Simulation summary

C22H14N2 in P21/c; PET-MAD-S 1.6+D3(BJ) (machine-learned potential) (remark: without LO-TO splitting); highest zone-center phonon: 3569 cm-1
9R perovskite BaSiO3; HSE06; formation energy: -2.83 eV/atom [measured: BaSiO3 (P212121): formation enthalpy -1623.6 kJ/mol (298 K)]
FeRu4In5 in P4/mmm, P = 5 GPa; MS-PBEl; volume: 16.0 Å³/atom
HgMg3S4 in R3m; GAM; electron effective mass: 0.26 m_e
AgHF2 in P63/mmc, under biaxial strain of +0.8% in the (0001) plane; HSE06; lattice constant a: 3.847 Å; lattice constant c: 9.233 Å; density: 4.121 g/cm³; mean distance to the nearest neighbour: 1.477 Å; shortest distance from F to its first shell of neighbours: 1.131 Å; longest distance from F to its first shell of neighbours: 1.131 Å
Sn4Ta4TeSe3 in I4mm, +2% biaxial strain in the (001) plane; r2SCAN+D3(BJ); density of states within about 0.4 eV of the Fermi level: 0.381 states/eV per atom; mean in-plane stress, positive in tension: 3.346 GPa
GeSi5N8 in I-4; PET-OMAD-S (machine-learned potential); formation energy: -1.00 eV/atom
HfTiVTa2C5 in Pm, +0.8% biaxial strain in the (001) plane; GGA-PBEsol; volume: 10.7 Å³/atom
Zr3W3C5 in Cm, under biaxial strain of -1% in the (001) plane; rev-vdW-DF2; calculated band gap: 0.00 eV
Mn2NiZn3 in P4/mmm; WC; density of states within about 0.2 eV of the Fermi level: 0.647 states/eV per atom; spin polarisation near the Fermi level: -42.21 %; largest spin moment on one atom: 2.796 μB
UCuP2 in P4/nmm; SevenNet-0 (machine-learned potential) (remark: without LO-TO splitting); highest zone-center phonon: 288 cm-1
Ta5Mn4Ni in P4/mmm, P = 8 GPa; LDA; calculated band gap: 0.00 eV
Mg2ZrCu in I4/mmm; SevenNet-l3i5 (machine-learned potential); volume: 19.5 Å³/atom
Fe5BGe2 in I4/mcm; GGA-PBEsol; formation energy: -0.19 eV/atom
RhCo2Ir9 in P4/mmm; GGA-PBEsol (remark: doubtful); density of states within about 0.4 eV of the Fermi level: 1.273 states/eV per atom
In3GaNSb3 in Pm; r²SCAN; formation energy: -0.05 eV/atom